Calculated properties

compound; symmetry; theory; result
La5PdGa2; Pbam; r²SCAN; "interband ε2 (0.5 eV) 78; interband ε2 (0.75 eV) 57; interband ε2 (1 eV) 42; interband ε2 (1.25 eV) 31; interband ε2 (1.5 eV) 25; interband ε2 (2 eV) 19"
ErAgGe; P6̄2m; r²SCAN; "interband ε2 (0.5 eV) 15; interband ε2 (0.75 eV) 12; interband ε2 (1 eV) 19; interband ε2 (1.25 eV) 24; interband ε2 (1.5 eV) 23; interband ε2 (2 eV) 18"
La₄CoInTe; Cmcm; r²SCAN; "interband ε2 (3 eV) 9.5; interband ε2 (5 eV) 8.7"
Zr₅Ni₄Al; P4/m; r²SCAN; "interband ε2 (0.5 eV) 66; interband ε2 (0.75 eV) 61; interband ε2 (1 eV) 54; interband ε2 (1.25 eV) 40; interband ε2 (1.5 eV) 32; interband ε2 (2 eV) 22"
ScNiPdAu; I4̄m2; r²SCAN; "interband ε2 (3 eV) 15; interband ε2 (5 eV) 7.0"
La₃Ag₂Sn; Cmmm; r²SCAN; "interband ε2 (3 eV) 11; interband ε2 (5 eV) 7.6"
RuRhPdPt; P4mm; r²SCAN; "interband ε2 (0.5 eV) 256; interband ε2 (0.75 eV) 147; interband ε2 (1 eV) 94; interband ε2 (1.25 eV) 72; interband ε2 (1.5 eV) 47; interband ε2 (2 eV) 28"
La₁₂GaSi₅; Immm; r²SCAN; "interband ε2 (3 eV) 12; interband ε2 (5 eV) 6.9"
AgPd₄Se₈; F4̄3m; r²SCAN; "interband ε2 (3 eV) 13; interband ε2 (5 eV) 3.6"
Ba₂Zn₃Ga₅; P4̄m2; r²SCAN; "interband ε2 (0.5 eV) 71; interband ε2 (0.75 eV) 42; interband ε2 (1 eV) 26; interband ε2 (1.25 eV) 20; interband ε2 (1.5 eV) 22; interband ε2 (2 eV) 21"
FePd₆Ag; P4/mmm; r²SCAN; "interband ε2 (3 eV) 10; interband ε2 (5 eV) 4.9"
Pt2InGa; P21/m; r²SCAN; "interband ε2 (3 eV) 11; interband ε2 (5 eV) 8.0"
Sr₂AgSn₆; Amm2; r²SCAN; "interband ε2 (3 eV) 12; interband ε2 (5 eV) 6.0"
Pa₂Pt₄BeSi₃; P4̄m2; r²SCAN; "interband ε2 (0.5 eV) 34; interband ε2 (0.75 eV) 30; interband ε2 (1 eV) 27; interband ε2 (1.25 eV) 35; interband ε2 (1.5 eV) 30; interband ε2 (2 eV) 25"
Pd₆AlSb₂; P6̄2m; r²SCAN; "interband ε2 (0.5 eV) 50; interband ε2 (0.75 eV) 45; interband ε2 (1 eV) 37; interband ε2 (1.25 eV) 23; interband ε2 (1.5 eV) 28; interband ε2 (2 eV) 26"
ThTc₄Ge₂; Cmmm; r²SCAN; "interband ε2 (0.5 eV) 37; interband ε2 (0.75 eV) 32; interband ε2 (1 eV) 18; interband ε2 (1.25 eV) 17; interband ε2 (1.5 eV) 22; interband ε2 (2 eV) 27"
CaLaZn₂; Fm3̄m; r²SCAN; "interband ε2 (3 eV) 4.4; interband ε2 (5 eV) 4.3"
Zr₅Zn₄Si₄; I4/m; r²SCAN; "interband ε2 (0.5 eV) 60; interband ε2 (0.75 eV) 42; interband ε2 (1 eV) 31; interband ε2 (1.25 eV) 28; interband ε2 (1.5 eV) 24; interband ε2 (2 eV) 19"
PtAg2; P-3m1; r²SCAN; "interband ε2 (3 eV) 7.8; interband ε2 (5 eV) 4.9"
Zr2GaSi; P21/m; r²SCAN; "interband ε2 (0.5 eV) 23; interband ε2 (0.75 eV) 25; interband ε2 (1 eV) 22; interband ε2 (1.25 eV) 20; interband ε2 (1.5 eV) 20; interband ε2 (2 eV) 17"
NiIrSn₂; P3̄m1; r²SCAN; "interband ε2 (3 eV) 9.0; interband ε2 (5 eV) 11"
Ca₂AgGa₂; C2/m; r²SCAN; "interband ε2 (3 eV) 6.6; interband ε2 (5 eV) 5.3"
La2YScBi4; P2/m; r2SCAN+rVV10; "interband ε2 (0.5 eV) 2.3; interband ε2 (0.75 eV) 5.0; interband ε2 (1 eV) 16; interband ε2 (1.25 eV) 16; interband ε2 (1.5 eV) 14; interband ε2 (2 eV) 13"
Y₂ScAu₃; P4/mmm; r²SCAN; "interband ε2 (0.5 eV) 68; interband ε2 (0.75 eV) 47; interband ε2 (1 eV) 22; interband ε2 (1.25 eV) 9.7; interband ε2 (1.5 eV) 7.0; interband ε2 (2 eV) 5.5"